I substituting for Te (I$_{Te}$) (5-fold site) in Ge$_2$SbTe$_4$ (P$\bar{1}$) (1 of 20 replaced) was studied in PBEsol, where its cell length a equals 4.068 Å, its b equals 7.143 Å, its lattice parameter c equals 8.285 Å, its average nearest-neighbor distance at the 5-coordinate dopant site equals 3.207 Å and its relative change in mean atomic volume equals 1.717 %.

Na$_2$TlInS$_4$ (sodium thallium indium sulfide) (P2/m) was studied in r2SCAN, where its calculated largest energy gap near the Fermi level equals 1.034 eV and its calculated electronic gap between occupied and empty levels equals 1.034 eV.